DFT results

Task: estimate the r2SCAN+SOC result for a neutral H interstitial in SrAsH (R3m) (36-atom cell, from the pure elements) (remark: doubtful: it includes the strain energy of another functional's geometry).
Answer: energy of formation 1.34 eV

Task: estimate the r2SCAN result for the (1 0 1) surface of HfTa₄Nb₅ (P4/mmm) (12.9 Å thick film).
Answer: electron work function 3.71 eV

Q: What does PBEsol give for Pd₅Sn (R32)?
A: The DOS near E_F (about ±0.4 eV) is 0.750 states/eV per atom.

Task: estimate the r2SCAN result for Mg₂CdZn₂O₅ (C2).
Answer: a 10.38 Å, b-axis length 4.666 Å and unit-cell parameter c 7.339 Å

Task: estimate the PBEsol+U result for Cu₂In₂Se₃S (C2) (remark: doubtful: it includes the strain energy of another functional's geometry).
Answer: mixing enthalpy with respect to I-42d CuInSe₂ and I-42d CuInS₂ 1.965 meV/atom

Task: estimate the PBEsol result for Sc3Te2S2 (C2/m).
Answer: E_f -1.64 eV/atom

Q: What does r2SCAN give for Ca₂Fe₂O₄BrCl (Cm)?
A: The crystal density is 3.654 g cm⁻³, the average nearest-neighbor distance ⟨d_NN⟩ is 2.193 Å, the a is 10.14 Å, the b-axis length is 3.835 Å, the unit-cell parameter c is 8.927 Å and the β angle of the conventional unit cell is 103.7 degrees.

Task: estimate the HSE06 result for a neutral missing C atom (VC) (2-fold site) in PbC₄O₄ (I4₁/amd) (relative to the pure elements, supercell of 36 atoms).
Answer: energy of formation 1.75 eV

Q: What does r2SCAN give for PdTl₂F₆ (Fm-3m)?
A: The computed E_g is 1.95 eV.

Q: What does sX-LDA give for the (110) surface of Fr3FeF6 (Fm-3m) (6.8 Å film)?
A: The largest on-site spin moment is 4.595 μ_B.

Task: estimate the r2SCAN result for N incorporated on the O sublattice (NO) (site 1 of 3) in FeSeO₃F (P2₁/c) (substituted fraction x = 1/24) (remark: not the ground state).
Answer: total magnetization of the cell 39 μ_B and largest on-site spin moment 4.061 μ_B

Q: What does HSE06+D3(BJ) give for a nanosheet of BaRh₂F₁₂ (P-1) (N = 2 layers)?
A: The IP is 10.36 eV.

Q: What does PBEsol+D3(BJ) give for K2CdGeSe3S (Cm) (remark: doubtful: it includes the strain energy of another functional's geometry)?
A: The mixing enthalpy with respect to I-42m K₂CdGeSe₄ and I-42m K₂CdGeS₄ is 3.724 meV/atom.

Task: estimate the r2SCAN result for a thin film exposing the (10-10) face of Mg₃Sc₃Pd₂Au (ca. 12 Å thick, in the ordered crystal's own setting, outermost Mg sites occupied by In).
Answer: DOS near E_F (about ±0.2 eV) 0.731 states/eV per atom

Task: estimate the PET-OMat-S (machine-learned potential) result for Ag incorporated on the Sn sublattice (AgSn) in fluorite-type PtSn₂ (substituted fraction x = 1/16).
Answer: substitution energy E_sub 0.14 eV

Task: estimate the HSE06 result for the (1 0 0) surface of Hf₂Zn (I4/mmm) (8.0 Å thick film).
Answer: electron work function 3.58 eV